Calculated properties

Sn3S2Te in P-3m1 was studied in r²SCAN, where its heat of formation equals -0.34 eV/atom.
BeS in P-3m1 was studied in rev-vdW-DF2, where its heat of formation equals -1.10 eV/atom. As measured, BeS (F-43m) has a formation enthalpy of -233.9 kJ/mol (298 K).
Within HSE06+D3(BJ), VWS3Se in P3m1 is found to have a heat of formation of -1.00 eV/atom.
Within PET-MAD-S 1.6 (machine-learned potential), TaNbWSi6 in P2 is found to have a heat of formation of -0.40 eV/atom.
Zr2AuGa in Pmm2 was studied in GGA-PBEsol, where its heat of formation equals -0.54 eV/atom.
Within PET-MAD-S 1.6 (machine-learned potential), La3Y3Bi3Te2Se in Cm is found to have a heat of formation of -1.55 eV/atom.
Ba3La in Fm-3m was studied in r²SCAN, where its heat of formation equals 0.15 eV/atom.
Within vdW-DF3-opt2, Ta2SiGe3 in C2 (remark: doubtful: it includes the strain energy of another functional's geometry) is found to have a heat of formation of -0.24 eV/atom.
Sn4GeS5 in I4 was studied in SOGGA11 (remark: doubtful: it includes the strain energy of another functional's geometry), where its heat of formation equals -0.24 eV/atom.
ZnIn3PTe4 in P1 was studied in WC (remark: doubtful: it includes the strain energy of another functional's geometry), where its heat of formation equals -0.29 eV/atom.
Within HSE, SrCaAu2Al2 in P-3m1 is found to have a heat of formation of -0.59 eV/atom.
SnCd4S2Te3 in R3m was studied in DFT-LDA, where its heat of formation equals -0.34 eV/atom.